When the (031) surface of TaPt2 (Immm) is calculated with r2SCAN, the surface energy is 2.42 J/m².

We ran r2SCAN on KUS3 (P63/mmc) and found that its formation energy is -1.60 eV per atom.

When Na2LiMgB6C6 (Cm) is calculated with r2SCAN with the coupling to phonons, the Sommerfeld coefficient γ in r2SCAN is 15.20 mJ/(mol K²).

We ran r2SCAN, harmonic on PbTa2O6 (Pnma) (element: Pb) and found that its lowest optical phonon at Γ (negative if imaginary) by r2SCAN is 31 cm⁻¹, its highest phonon at Γ without the LO shift by r2SCAN is 909 cm⁻¹, its lowest phonon among the waves that double the cell (negative if imaginary) by r2SCAN is 26 cm⁻¹, its most imaginary phonon (negative, or 0 if there is none) by r2SCAN is 0 cm⁻¹, its top of the phonon spectrum by r2SCAN is 909 cm⁻¹ and its mean phonon frequency by r2SCAN is 333 cm⁻¹.